{"formula": "RuNiSrGe2", "sg": "No. 119", "case": "-3% biaxial strain in the (001) plane", "xc": "MACE-MPA-0 (machine-learned potential)", "V/N [Å³ per atom]": 18.7}
{"formula": "IrCuAl4", "sg": "I422", "xc": "MS-PBEl", "average DOS within approximately ±0.2 eV of the Fermi level [states/eV per atom]": 0.361}
{"formula": "In3B2AsSb4", "sg": "No. 160", "xc": "PBEsol", "elastic Debye temperature θD [K]": 232.6}
{"formula": "Al2Mn2Ge", "sg": "No. 164", "xc": "HSE06", "remark": "doubtful", "stiffness matrix element C44 [GPa]": 33.89, "Hill-averaged Poisson ratio": 0.272, "speed of sound (longitudinal, polycrystalline) [km/s]": 4.187, "speed of sound (shear waves, polycrystal) [km/s]": 2.343, "elastic Debye temperature θD [K]": 300.6}
{"formula": "ZnMg6S2Se5", "sg": "No. 160", "xc": "PBE0", "V/N [Å³ per atom]": 24.8}
{"formula": "KRb2Cu3As2", "sg": "R-3m", "xc": "r²SCAN+D3(BJ)-ATM", "enthalpy of formation [eV atom⁻¹]": -0.34}
{"formula": "Sc2SrO4", "sg": "No. 63", "xc": "HSE06", "calculated smallest direct gap [eV]": 4.573}
{"formula": "Li2TaNbO6", "sg": "Amm2", "xc": "PBEsol", "enthalpy of formation [eV atom⁻¹]": -2.53}